First-principles data

| formula | space group | case | method | remark | result |
|---|---|---|---|---|---|
| interstitial La in amorphous Ta50N32O18 | - | relaxed from the largest voids, site-averaged | r2SCAN meta-GGA | a learned potential made the glass | Bader charge of La (at rest) 1.99 e; Bader volume of La (at rest) 18.1 Å³; magnetic moment of La (at rest) 0 μB; distance from La to its nearest atom (at rest) 2.38 Å |
| an extra La atom in amorphous Y2Si2O7 | - | charge +3, mean over cells' lowest sites | r2SCAN meta-GGA | a learned potential made the glass | Bader charge of La 2.29 e; net spin moment 0.0 μB |
| rhodium silicide | Pnma | vacancy-mediated La diffusion, Si sublattice, paired with V_Si, lattice parameters b < a < c | r2SCAN meta-GGA | - | Bader charge of La (in the lowest state) 1.44 e; magnetic moment of La (in the lowest state) 0 μB; relaxation volume (in the lowest state) 10.0 Å³; shortest La-Rh distance (in the lowest state) 2.63 Å; shortest La-Si distance (in the lowest state) 3.14 Å |